DFT results

[LAK with a full core hole on r2SCAN geometries] a-In-Ga-O (cation ratio In:Ga = 1:2), O atom (neighbours Ga at 1.82 Å (which has 4 O), Ga at 1.84 Å (4 O); 3.78 Å from the defect) at an O vacancy (charge 0; the missing O was bonded to 2 In and 1 Ga; nearest metals In at 1.6 Å, Ga at 1.8 Å, In at 2.7 Å, Ga at 3.0 Å and Ga at 3.3 Å), 1 eV broadening, energies calibrated against the measured ZnO peak (remark: not checked against measurements; a learned potential made the glass): cross section at the 1st of 2 maxima in the O K-edge NEXAFS spectrum = 0.93 Mb, peak absorption cross section at the oxygen K edge (2nd peak out of 2) = 0.98 Mb
[LAK with a full core hole on r2SCAN geometries] a-In-Zn-O (cation ratio In:Zn = 5:1), O atom (neighbours In at 2.08 Å (which has 6 O), In at 2.22 Å (6 O), Zn at 2.25 Å (5 O), In at 2.27 Å (6 O)), pristine, quenched model 2, 1 eV broadening, energies calibrated against the measured ZnO peak (remark: not checked against measurements; a learned potential made the glass): cross section at the 1st of 5 maxima in the O K-edge NEXAFS spectrum = 0.87 Mb, peak absorption cross section at the oxygen K edge (2nd peak out of 5) = 0.56 Mb, O K-edge XANES peak cross-section (peak 3 of 5) = 0.68 Mb, O K-edge absorption cross section at the 4th of 5 peaks = 0.82 Mb, O K-edge absorption cross section at the 5th of 5 peaks = 0.36 Mb
[r2SCAN with a full core hole] underdense amorphous InGaZnO4 of density 5.24 g/cm³, O atom (neighbours Zn at 2.00 Å (which has 4 O), In at 2.04 Å (4 O), In at 2.08 Å (5 O)), pristine, quenched model 8, 1 eV broadening, energies calibrated against the measured ZnO peak (remark: not checked against measurements; a learned potential made the glass): cross section at the 1st of 3 maxima in the O K-edge NEXAFS spectrum = 0.86 Mb, peak absorption cross section at the oxygen K edge (2nd peak out of 3) = 0.80 Mb, O K-edge XANES peak cross-section (peak 3 of 3) = 0.61 Mb
[r2SCAN with a full core hole] a-Ga-Zn-O (cation ratio Ga:Zn = 1:2), O atom (neighbours Ga at 1.87 Å (which has 4 O), Zn at 1.93 Å (4 O), Zn at 2.00 Å (5 O), Zn at 2.01 Å (4 O)), pristine, quenched model 2, 1 eV broadening, energies calibrated against the measured ZnO peak (remark: not checked against measurements; a learned potential made the glass): cross section at the 1st of 2 maxima in the O K-edge NEXAFS spectrum = 1.13 Mb, peak absorption cross section at the oxygen K edge (2nd peak out of 2) = 1.11 Mb
[LAK with a full core hole on r2SCAN geometries] a-In-Zn-O (cation ratio In:Zn = 2:1), O atom (neighbours In at 2.08 Å (which has 4 O), In at 2.22 Å (6 O), In at 2.25 Å (6 O), In at 2.31 Å (5 O)), pristine, quenched model 8, 1 eV broadening, energies calibrated against the measured ZnO peak (remark: not checked against measurements; a learned potential made the glass): cross section at the 1st of 3 maxima in the O K-edge NEXAFS spectrum = 0.97 Mb, peak absorption cross section at the oxygen K edge (2nd peak out of 3) = 0.72 Mb, O K-edge XANES peak cross-section (peak 3 of 3) = 0.40 Mb
[LAK with a full core hole on r2SCAN geometries] amorphous oxide with a metal composition of In:Ga:Zn = 1:4:1, O atom (neighbours Ga at 1.81 Å (which has 4 O), Ga at 1.90 Å (3 O), Ga at 2.04 Å (5 O); 2.89 Å from the defect) at an O vacancy (charge 0; the missing O was bonded to 1 In and 2 Ga; nearest metals Ga at 1.3 Å, Ga at 1.6 Å, In at 2.2 Å, In at 3.4 Å and Ga at 3.4 Å), 1 eV broadening, energies calibrated against the measured ZnO peak (remark: not checked against measurements; a learned potential made the glass): cross section at the 1st of 2 maxima in the O K-edge NEXAFS spectrum = 1.14 Mb, peak absorption cross section at the oxygen K edge (2nd peak out of 2) = 0.78 Mb
[LAK with a full core hole on r2SCAN geometries] a-In-Ga-O (cation ratio In:Ga = 1:1), O atom (neighbours Ga at 1.96 Å (which has 5 O), In at 2.11 Å (6 O), In at 2.19 Å (6 O), In at 2.27 Å (5 O); 2.09 Å from the defect) at an O vacancy (charge 0; the missing O was bonded to 2 In and 2 Ga; nearest metals Ga at 1.3 Å, In at 1.9 Å, In at 2.2 Å, Ga at 2.6 Å and Ga at 3.6 Å), 1 eV broadening, energies calibrated against the measured ZnO peak (remark: not checked against measurements; a learned potential made the glass): cross section at the 1st of 3 maxima in the O K-edge NEXAFS spectrum = 0.85 Mb, peak absorption cross section at the oxygen K edge (2nd peak out of 3) = 0.77 Mb, O K-edge XANES peak cross-section (peak 3 of 3) = 0.68 Mb
[r2SCAN with half a core hole] non-crystalline In2O3, O atom (neighbours In at 2.11 Å (which has 5 O), In at 2.15 Å (5 O), In at 2.19 Å (6 O)), pristine, quenched model 7, 1 eV broadening, energies calibrated against the measured ZnO peak (remark: not checked against measurements; a learned potential made the glass): cross section at the 1st of 3 maxima in the O K-edge NEXAFS spectrum = 1.15 Mb, peak absorption cross section at the oxygen K edge (2nd peak out of 3) = 0.84 Mb, O K-edge XANES peak cross-section (peak 3 of 3) = 0.78 Mb
[r2SCAN with a full core hole] amorphous oxide with a metal composition of In:Ga:Zn = 2:1:3, O atom (of a hydroxyl; neighbours Ga at 1.90 Å (which has 4 O), In at 2.61 Å (6 O); H at 0.984 Å; 0.98 Å from the defect) at interstitial H (charge +1; as a hydroxyl; nearest metals Ga at 2.4 Å, In at 2.6 Å, In at 2.7 Å, In at 2.8 Å and In at 3.1 Å), 1 eV broadening, energies calibrated against the measured ZnO peak (remark: not checked against measurements; a learned potential made the glass): cross section at the 1st of 3 maxima in the O K-edge NEXAFS spectrum = 1.03 Mb, peak absorption cross section at the oxygen K edge (2nd peak out of 3) = 1.23 Mb, O K-edge XANES peak cross-section (peak 3 of 3) = 0.37 Mb
[LAK with a full core hole on r2SCAN geometries] amorphous In-Ga oxide (In:Ga = 2:1), O atom (neighbours Ga at 1.86 Å (which has 4 O), Ga at 2.08 Å (4 O), In at 2.13 Å (5 O), In at 2.47 Å (6 O); 2.46 Å from the defect) at an O vacancy (charge 0; the missing O was bonded to 1 In and 2 Ga; nearest metals In at 1.8 Å, Ga at 1.8 Å, Ga at 2.7 Å, Ga at 3.0 Å and In at 3.6 Å), 1 eV broadening, energy scale calibrated to ZnO's measured peak (remark: not checked against measurements; a learned potential made the glass; the structure isn't a minimum in HSE06; it may ionize in a larger cell): cross section at the 1st of 3 maxima in the O K-edge NEXAFS spectrum = 0.95 Mb, peak absorption cross section at the oxygen K edge (2nd peak out of 3) = 0.77 Mb, O K-edge XANES peak cross-section (peak 3 of 3) = 0.80 Mb
[r2SCAN with half a core hole] a-In-Zn-O (cation ratio In:Zn = 1:3), O atom (neighbours Zn at 1.94 Å (which has 4 O), Zn at 1.95 Å (5 O), Zn at 1.96 Å (4 O), Zn at 2.04 Å (4 O)), pristine, quenched model 7, 1 eV broadening, energies calibrated against the measured ZnO peak (remark: not checked against measurements; a learned potential made the glass): cross section at the 1st of 4 maxima in the O K-edge NEXAFS spectrum = 0.82 Mb, peak absorption cross section at the oxygen K edge (2nd peak out of 4) = 1.09 Mb, O K-edge XANES peak cross-section (peak 3 of 4) = 0.82 Mb, O K-edge absorption cross section at the 4th of 4 peaks = 0.47 Mb
[r2SCAN with a full core hole] amorphous oxide with a metal composition of In:Ga:Zn = 10:1:1, O atom (neighbours Ga at 1.81 Å (which has 4 O), Zn at 1.88 Å (4 O), In at 2.15 Å (5 O); 3.6 Å from the defect) at an O vacancy (charge 0; the missing O was bonded to 2 In and 1 Ga; nearest metals In at 1.7 Å, Ga at 1.8 Å, In at 2.6 Å, Zn at 3.7 Å and Ga at 3.8 Å), 1 eV broadening, energies calibrated against the measured ZnO peak (remark: not checked against measurements; a learned potential made the glass): cross section at the 1st of 3 maxima in the O K-edge NEXAFS spectrum = 1.16 Mb, peak absorption cross section at the oxygen K edge (2nd peak out of 3) = 0.73 Mb, O K-edge XANES peak cross-section (peak 3 of 3) = 0.47 Mb